Y₃Al₂ in I4/mcm; r2SCAN meta-GGA; average Bader charge of Y: 1.39 e; average Bader charge of Al: -2.08 e
Ag5ClF4 in I4/m; r2SCAN meta-GGA; average Bader charge of Ag: 0.72 e; average Bader charge of Cl: -0.56 e; average Bader charge of F: -0.76 e
ZnSnP2O7 in P-1; r2SCAN meta-GGA; average Bader charge of Zn: 1.42 e; average Bader charge of Sn: 1.57 e; average Bader charge of P: 3.88 e; average Bader charge of O: -1.53 e
Ba6La2Ga4O15 in Cc; r2SCAN meta-GGA; average Bader charge of Ba: 1.56 e; average Bader charge of La: 2.13 e; average Bader charge of Ga: 1.84 e; average Bader charge of O: -1.40 e
FePt₃Sb₈ in P2/m; r2SCAN meta-GGA; average Bader charge of Fe: 0.07 e; average Bader charge of Pt: -0.91 e; average Bader charge of Sb: 0.33 e
FePdPt in C2/c; r2SCAN meta-GGA; average Bader charge of Fe: 0.83 e; average Bader charge of Pd: -0.24 e; average Bader charge of Pt: -0.59 e
Sr₂Ag₃In in Cm; r2SCAN meta-GGA; average Bader charge of Sr: 1.35 e; average Bader charge of Ag: -0.75 e; average Bader charge of In: -0.47 e
NaTl₃Pa₂Te₆ in C2/m; r²SCAN+rVV10; average Bader charge of Na: 0.85 e; average Bader charge of Tl: 0.49 e; average Bader charge of Pa: 1.88 e; average Bader charge of Te: -1.01 e
C6H16N2O10Te2V2 in P-1; r²SCAN+rVV10; average Bader charge of N: -1.14 e; average Bader charge of H: 0.18 e; average Bader charge of V: 2.24 e; average Bader charge of C: 0.18 e; average Bader charge of O: -1.11 e; average Bader charge of Te: 2.46 e
Mg2IrGe2 in P4/mbm; r2SCAN meta-GGA; average Bader charge of Mg: 1.63 e; average Bader charge of Ir: -1.42 e; average Bader charge of Ge: -0.92 e
Bi₂CdPtO₆ in R3; r2SCAN meta-GGA; average Bader charge of Bi: 1.92 e; average Bader charge of Cd: 1.32 e; average Bader charge of Pt: 1.57 e; average Bader charge of O: -1.12 e
NiFeNbO₄F₂ in Pm; r²SCAN+U; average Bader charge of Ni: 1.49 e; average Bader charge of Fe: 1.99 e; average Bader charge of Nb: 2.87 e; average Bader charge of O: -1.21 e; average Bader charge of F: -0.77 e
BiMn₃O₈ in P4₃32; r²SCAN+U; average Bader charge of Bi: 2.18 e; average Bader charge of Mn: 1.98 e; average Bader charge of O: -1.02 e
Zr2NiRuSb2 in I-42d; r2SCAN meta-GGA; average Bader charge of Zr: 1.57 e; average Bader charge of Ni: -0.88 e; average Bader charge of Ru: -1.27 e; average Bader charge of Sb: -0.50 e
MgAgAu in Cmcm; r2SCAN meta-GGA; average Bader charge of Mg: 1.60 e; average Bader charge of Ag: -0.32 e; average Bader charge of Au: -1.29 e
Ba₂Sb₂As in Immm; r²SCAN+rVV10; average Bader charge of Ba: 1.26 e; average Bader charge of Sb: -0.88 e; average Bader charge of As: -0.76 e
Y₂BeO₄ in Pnma; r2SCAN meta-GGA; average Bader charge of Y: 2.24 e; average Bader charge of Be: 1.74 e; average Bader charge of O: -1.56 e
YMg₁₄Sb in Amm2; r2SCAN meta-GGA; average Bader charge of Sb: -2.51 e
Mn₂Pd₅Ge in Pbam; r2SCAN meta-GGA; average Bader charge of Mn: 0.95 e; average Bader charge of Pd: -0.45 e; average Bader charge of Ge: 0.35 e
Li₆Ir₂Ga in R3̄m; r2SCAN meta-GGA; average Bader charge of Li: 0.84 e; average Bader charge of Ir: -2.17 e; average Bader charge of Ga: -0.71 e
YBiO₄ in P2/c; r2SCAN meta-GGA; average Bader charge of Y: 2.30 e; average Bader charge of Bi: 2.56 e; average Bader charge of O: -1.21 e
Cs₂NpNb₃O₁₂ in R3̄m; r2SCAN meta-GGA; average Bader charge of Cs: 0.92 e; average Bader charge of Np: 2.98 e; average Bader charge of Nb: 2.92 e; average Bader charge of O: -1.13 e
SrAmHfTiO₆ in F4̄3m; r²SCAN+U; average Bader charge of Sr: 1.63 e; average Bader charge of Am: 1.68 e; average Bader charge of Hf: 2.64 e; average Bader charge of Ti: 2.36 e; average Bader charge of O: -1.39 e
MgHgPtO₄ in Imma; r2SCAN meta-GGA; average Bader charge of Mg: 1.75 e; average Bader charge of Hg: 1.02 e; average Bader charge of Pt: 1.56 e; average Bader charge of O: -1.08 e